Calculated properties

* bare Co(0001) slab, surface Co atom (bonded to H and 9 Co, and to S of the adsorbate; 0.2 Å above the adsorbate-free surface's top heavy atom) beside reacted MeSH (split into CH3S (on Co) and H (on Co)), adsorbed at a surface density of 1.19 × 10¹⁴ per cm²: r²SCAN+rVV10 (remark: other products may be lower) internuclear distance of the cobalt-hydrogen bond 1.74 Å, smallest bond length d(Co–Co) 2.46 Å, largest bond length d(Co–Co) 2.52 Å, distance from surface Co to the bonded S atom of the adsorbate 2.22 Å
* clean Si-Co-Si trilayer-terminated CoSi₂(111), surface Co atom (bonded to H and 7 Si; 0.6 Å below the adsorbate-free surface's top heavy atom) beside reacted H2S (split into SH (on Co and Si) and H (on Co)), adsorbed at a surface density of 0.91 × 10¹⁴ per cm²: r²SCAN+rVV10 (remark: other products may be lower) internuclear distance of the cobalt-hydrogen bond 1.58 Å, d_min(Co–Si) 2.23 Å, longest Co-Si bond distance 2.35 Å